{"formula": "tantalum aluminum carbide (Ta2AlC)", "sg": "P63/mmc, No. 194", "case": "indium substituting for tantalum", "xc": "PBEsol on r2SCAN geometries", "remark": "not checked against measurements", "solution energy (against bulk In and bulk Ta) [eV]": 3.58}
{"formula": "amorphous Si40O70 (SiOₓ, x = 1.75)", "case": "one N2 molecule, energetically preferred site in one glass model, centered 3.05 Å from the nearest atom of the unperturbed network, closest approach N–O at 3.08 Å", "xc": "PBE0-D3(BJ) on r2SCAN+rVV10 geometries", "remark": "not checked against measurements; the glass is a bond-switching model", "solution energy (from the free gas, negative if bound) [eV]": -0.25}
{"formula": "interstitial Mo impurity in hydrogenated silicon carbonitride dielectric (amorphous SiCN:H, [H] = 21 at.%)", "case": "charge +3, Fermi level at the gap centre, ⟨lowest-energy site⟩ averaged over the simulation cells", "xc": "HSE06 on r2SCAN geometries", "remark": "not checked against measurements; the glass is a bond-switching model; the guest binds to a flaw of the glass in some cells; the glass settled further in some cells", "solution energy (against a free Mo atom) [eV]": -1.17}
{"formula": "tungsten hemicarbide", "sg": "P-31m, No. 162", "case": "osmium substituting for carbon, most favorable crystallographically distinct site, rich conditions limited only by the pure elements or spontaneous vacancies, no other intermetallics or compounds included", "xc": "RPBE on r2SCAN geometries", "remark": "not checked against measurements", "solution energy (W-rich, Os from bulk Os) [eV]": 4.89, "solution energy (C-rich, Os from bulk Os) [eV]": 4.99}
{"formula": "MoSi2", "sg": "I4/mmm", "case": "Ir on Si's site", "xc": "RPBE on r2SCAN geometries", "remark": "not checked against measurements; may not be converged with the cell's size", "solution energy (against bulk Ir and bulk Si) [eV]": 2.84}
{"formula": "Ag atom dissolved interstitially in amorphous Si3N4", "case": "charge -1, Fermi level at the gap centre, ⟨lowest-energy site⟩ averaged over the simulation cells", "xc": "r2SCAN+rVV10 on r2SCAN geometries", "remark": "not checked against measurements; a learned potential made the glass; the guest binds to a flaw of the glass in some cells", "solution energy (against bulk Ag) [eV]": 1.80, "solution energy (against a free Ag atom) [eV]": -1.37}
{"formula": "ZrSi2", "sg": "Cmcm", "case": "Zn on Si's site, the lowest of the inequivalent sites", "xc": "PBEsol on r2SCAN geometries", "remark": "not checked against measurements", "solution energy (against bulk Zn and bulk Si) [eV]": 0.27}
{"formula": "zirconium boride", "sg": "P6/mmm, No. 191", "case": "tin substituting for zirconium", "xc": "r2SCAN meta-GGA", "remark": "not checked against measurements; may not be converged with the cell's size", "solution energy (against bulk Sn and bulk Zr) [eV]": 6.68}
{"formula": "Ta3N5 in the amorphous state", "case": "one H2 molecule, energetically preferred site in one glass model, centered 2.44 Å from the nearest atom of the unperturbed network, closest approach H–N at 2.24 Å", "xc": "r2SCAN on r2SCAN+rVV10 geometries", "remark": "not checked against measurements; a learned potential made the glass; for the intact gas, which may also react with the glass", "solution energy (from the free gas, negative if bound) [eV]": 0.00}
{"formula": "V atom dissolved interstitially in amorphous Ta50Si20N30", "case": "seeded in the largest open-volume sites and relaxed, site-averaged", "xc": "PBEsol on r2SCAN geometries", "remark": "not checked against measurements; a learned potential made the glass; an estimate, as the glass settled further at some sites", "solution energy (against bulk V) [eV]": -0.53}
{"formula": "vanadium aluminium carbide", "sg": "P63/mmc, No. 194", "case": "magnesium at an interstitial site", "xc": "optB86b-vdW on r2SCAN geometries", "remark": "not checked against measurements; it pushes an atom of Al off its site", "solution energy (against bulk Mg) [eV]": 4.43}
{"formula": "RhAl", "sg": "Pm-3m", "case": "In on Rh's site", "xc": "PBEsol on r2SCAN geometries", "remark": "not checked against measurements; may not be converged with the cell's size", "solution energy (against bulk In and bulk Rh) [eV]": 4.31}